Simulation summary

Calculations on a surface O atom (bonded to Si, and to Ta of the adsorbate; 0.1 Å above the adsorbate-free surface's top heavy atom) beside the adsorbed product of the step O-Ta(NMe2)4* + H2O → O-Ta(NMe2)3(OH)* + HNMe2 (earlier: Ta(NMe2)5 binds at O-H and loses NMe2 as HNMe2) on α-cristobalite SiO₂(101) slab with single (Q3) silanols at a coverage of 4.9 nm⁻² (coverage 0.61 per nm²) with r2SCAN on r2SCAN+rVV10 geometries (remark: the product may have lower forms) yield a ground-state QTAIM charge of O of -1.45 e and a final-state Bader charge of O, including the core-hole charge of -0.84 e.

With r2SCAN on r2SCAN+rVV10 geometries, we obtain for a surface O atom (bonded to H and Zn, and to Si of the adsorbate; donating an H bond to O; 0.1 Å above the adsorbate-free surface's top heavy atom) beside reacted SiH2I2 (split into SiH2 (on O), I (on Zn) and I (on In)) on amorphous InGaZnO₄ surface at a coverage of 6.9 OH per nm² (coverage 0.86 per nm²) (remark: one small patch, and a learned potential made the glass; the surface is metastable, as it has a lower form; other products may be lower) a ground-state QTAIM charge of O of -1.49 e and a final-state Bader charge of O, including the core-hole charge of -0.89 e.

With r2SCAN, we obtain for interstitial W in monoclinic HfO2 in P21/c (charge +2, atom: O with 1 W at 2.16 Å, 4 Hf at 2.18 to 2.82 Å and 1 O at 2.60 Å, 2.2 Å from the defect) an O Bader charge q (ground state) of -1.33 e and a Bader charge difference Δq of O (defective minus pristine crystal) of 0.02 e.

With r2SCAN on r2SCAN+rVV10 geometries, we obtain for a surface O atom (bonded to 2 Al, and to Si of the adsorbate; 0.2 Å above the adsorbate-free surface's top heavy atom) beside reacted SiMeCl3 (split into CH3Cl2Si (on Al and O) and Cl (on Al)) on clean (0001) face of Al₂O₃ in the alpha phase (coverage 0.73 per nm²) (remark: other products may be lower) a ground-state QTAIM charge of O of -1.66 e and a final-state Bader charge of O, including the core-hole charge of -0.97 e.